DFT results

When a free-standing (011) slab of polar orthorhombic (Pca21) HfO₂ with 8 cation layers (polar axis c, with 1 × (O²⁻ added on the positive face and O²⁻ taken off on the negative face) per 37 Å² cell) is calculated with r2SCAN on r2SCAN+rVV10 geometries (remark: not checked against measurements; includes the effect of the field from its faces' net charge; it may have no barrier to the lower form; rough, as the bare film leaves this phase; only metastable), the (E − E_bare)/N for N charge pairs placed on the film's surfaces is 1.890 eV.
We ran transition-state theory on ωB97M-V//r2SCAN+rVV10 with a CCSD(T) cluster correction on the reaction O-SiMe3* + AlCl3 → O-AlCl2* + SiMe3Cl (inhibitor's displacement; following O-H* + SiMe3(NMe2) → O-SiMe3* + HNMe2; the grafted Si is bonded to one O of the surface) on α-cristobalite SiO₂(101) surface with a single-silanol density of 4.9 nm⁻² (in-plane supercell area 1.63 nm²) (remark: not checked against measurements; a higher saddle may lie on the way; other bonds change too) and found that its log₁₀ of the rate of crossing the barrier from the gas, per free site, in s⁻¹, at p = 1 Torr and T = 400 °C is 1.0, its base-10 logarithm of the rate constant (s⁻¹) at 100 °C, with the adsorbed state as the initial state is -7.1, its base-10 logarithm of the rate constant (s⁻¹) at 200 °C, with the adsorbed state as the initial state is -3.0, its base-10 logarithm of the rate constant (s⁻¹) at 300 °C, with the adsorbed state as the initial state is -0.4 and its base-10 logarithm of the rate constant (s⁻¹) at 400 °C, with the adsorbed state as the initial state is 1.5.